compound  space group  system  functional  remark  result  expt.
Rh₂BiAsS₂  #4  -  vdW-DF-C09  -  calculated minimum direct band gap 0.985 eV  -
intermetallic Ir₂AgCuAl₂  #99  -  r2SCAN  -  DOS within ~0.4 eV of EF 0.488 states/eV per atom  -
hexagonal C40 titanium disilicide  -  +1% uniaxial strain along [1-100]  revTPSS  -  DOS within ~0.2 eV of EF 0.397 states/eV per atom  -
Sr2Ag2PSb  P-6m2  +4.5% biaxial strain in the (10-10) plane, other dimensions held  r2SCAN  -  total energy per atom referenced to zero strain 33.82 meV per atom; avg. in-plane stress (+ = tension) 4.212 GPa  -
Mg₂Cd₂S₃Se  #160  -  HSE06  -  calculated band gap 2.73 eV  -
krypton (Kr)  #225  at 4.5 GPa  HSE06+D3  -  V/N 32.8 Å³ per atom  -
InSnCrH6  P-6m2  -  LDA  -  DOS within ~0.2 eV of EF 0.150 states/eV per atom; degree of spin polarisation around EF -94.96 %; highest spin magnetic moment among all atomic sites 0.689 μB  -
RhSb2  P21/c  +1.2% uniaxial strain along [100]  PET-MAD-S 1.6 (machine-learned potential)  -  total energy per atom referenced to zero strain 1.487 meV per atom; σ_uniaxial (tensile > 0) 1.786 GPa  -
cesium potassium uranium bromide CsKUBr₆  #216  -  PBEsol+U  -  highest spin magnetic moment among all atomic sites 2.118 μB  -
uranium iron selenide UFeSe₃  #63  -  PBEsol  doubtful  lattice parameter b 10.68 angstrom; length of lattice vector c 9.132 angstrom; ⟨d⟩ from the Se site to its 2 NNs 2.430 angstrom  -
intermetallic LaGa₂  #191  +2% uniaxial strain along [1-100], other dimensions held  MS2  -  DOS within ~0.2 eV of EF 0.525 states/eV per atom; mean magnitude of the group velocity on the Fermi surface 4.856 10⁵ m/s; total energy per atom referenced to zero strain 4.564 meV per atom; σ_uniaxial (tensile > 0) 3.136 GPa  -
aluminium niobate (AlNbO₄)  #18  -1% biaxial strain in the (100) plane  SevenNet-l3i5 (machine-learned potential)  -  total energy per atom referenced to zero strain 1.982 meV per atom; avg. in-plane stress (+ = tension) -3.022 GPa  -
nickel germanide Ni₅Ge  #12  -  MACE-MPA-0 (machine-learned potential)  -  VRH shear modulus G 65.00 GPa; Hill Young's modulus EH 175.4 GPa; Poisson's ratio from the Hill-averaged bulk and shear moduli 0.349; polycrystalline longitudinal sound velocity 5.575 km s⁻¹; transverse sound velocity vt of the polycrystalline aggregate 2.685 km s⁻¹; θD from the mean sound velocity 401.2 K  -
CaTl₂Po₄  #139  -  r2SCAN  -  V/N 36.9 Å³ per atom  -
intermetallic Ta₂Cr  #139  -  HSE06  -  softest optical mode frequency at q = 0 (negative if unstable) 116.7 cm^-1  -
Heusler MnCo₂Ge  -  +2% biaxial strain in the (111) plane, other dimensions held  HISS  -  magnetic moment 2.02 μB/atom  unstrained MnCo2Ge (Fm-3m): saturation moment per atom = 1.27 μB (magnetisation measurement)